| compound | case | method | remark | ¹⁷O quadrupole coupling C_Q (eQV_zz/h) [MHz] | electric-field-gradient (EFG) asymmetry η |
|---|---|---|---|---|---|
| non-crystalline In–Ga–Zn oxide with [In]:[Ga]:[Zn] = 2:1:3 | O atom (neighbours Ga at 1.80 Å (which has 4 O), In at 2.05 Å (5 O), Zn at 2.08 Å (5 O); 2.51 Å from the defect) at an O vacancy holding two H (charge 0; as two H on metals; the missing O was bonded to 1 Ga and 3 Zn; nearest metals Zn at 1.9 Å, Zn at 2.0 Å, Zn at 2.5 Å, Ga at 3.2 Å and Zn at 3.3 Å) | DFT (r2SCAN) | such values missed their lab check; a learned potential made the glass | 4.25 | 0.70 |
| amorphous Ga-Zn-O with Ga:Zn = 1:1 | O atom (bonded to 2 Ga and 1 Zn; to 1 Ga and 2 Zn without the defect; 2.34 Å from the defect) at an O vacancy (charge +2; the missing O was bonded to 2 Ga and 1 Zn; nearest metals Ga at 1.9 Å, Zn at 2.0 Å, Ga at 2.7 Å, Ga at 3.3 Å and Zn at 3.4 Å) | DFT (r2SCAN) | such values missed their lab check; a learned potential made the glass | 4.84 | 0.87 |